Calculated properties

According to r2SCAN+rVV10, CsK2Ag3Sb2 [R-3m] has an electron effective mass m* of 0.29 m₀.
At the r²SCAN level, Sc2AgSn3 [C2/c, monoclinic] shows an average partial charge on scandium by Bader partitioning of 1.39 e, an average partial charge on silver by Bader partitioning of -0.26 e and an average partial charge on tin by Bader partitioning of -0.84 e.
At the r2SCAN+rVV10 level, KNaPuSe3 [P21/m] shows a net magnetization of 0.28 T.
At the r2SCAN + SOC level, K3Y2BiS6 [C2/m, monoclinic] shows a r2SCAN gap with SOC of 2.72 eV.
At the r2SCAN+U level, CaCo2O4 [I41/a] shows a calculated smallest direct band-gap energy Eg,dir of 1.77 eV.
At the r²SCAN level, ScZrZn [Cmcm, orthorhombic] shows a R(450 nm) of 52 %, a R(550 nm) of 56 %, a R(633 nm) of 61 % and a R(650 nm) of 63 %.
At the r²SCAN level, MgPdTe [Pnma, orthorhombic] shows a DOS at the Fermi level (SOC included) of 0.016 per eV per atom.
At the r²SCAN level, Ti5TaRh4 [P4/mmm, tetragonal] shows an occupation n_3d per Ti atom of 2.8, a barycentre of the filled part of the Ti 3d band referenced to the Fermi energy of -2.47 eV, an occupation n_5d per Ta atom of 4.1, a barycentre of the filled part of the Ta 5d band referenced to the Fermi energy of -1.83 eV, an occupation n_4d per Rh atom of 8.3 and a barycentre of the filled part of the Rh 4d band referenced to the Fermi energy of -3.58 eV.
According to r2SCAN+U, CaFe(SO4)2 [C2/m] has an electric field gradient Vzz at Ca of -3.62 ×10²¹ V/m², an EFG asymmetry parameter η at the Ca site of 0.04, a size of the Ca NMR quadrupolar coupling CQ of 3.57 MHz, a highest nuclear quadrupole resonance frequency of calcium of 0.765 MHz, an electric field gradient Vzz at Fe of 20.7 ×10²¹ V/m² and an EFG asymmetry parameter η at the Fe site of 0.45.
According to r²SCAN, Mg2Au4ZnSn [R-3m, rhombohedral] has an interband part of Im ε(ω) at a photon energy of 0.5 eV of 96, an interband part of Im ε(ω) at a photon energy of 0.75 eV of 59, an interband part of Im ε(ω) at a photon energy of 1 eV of 44, an interband part of Im ε(ω) at a photon energy of 1.25 eV of 54, an interband part of Im ε(ω) at a photon energy of 1.5 eV of 38 and an interband part of Im ε(ω) at a photon energy of 2 eV of 23.
At the r2SCAN+rVV10 level, K2BaCd2Te4 [C2/m, monoclinic] shows an electron effective mass m* of 0.25 m₀.
At the r²SCAN level, ScGaO3 [Pnma] shows an electron density-of-states effective mass of 1.6 m₀, a conduction-band effective DOS at room temperature of 4.9e+19 cm⁻³, an energy separation between the two lowest conduction bands of 0.00 eV, a hole eff. mass of 2.4 m₀, a hole density-of-states effective mass of 5.6 m₀ and an effective density of states in the valence band at room temperature of 3.4e+20 cm⁻³.